1. NbCo₂ [No. 194]: HISS magnetic moment 1.5 Bohr magnetons per atom
2. RbFeF6 [R-3]: vdW-DF-cx magnetic moment 0.4 Bohr magnetons per atom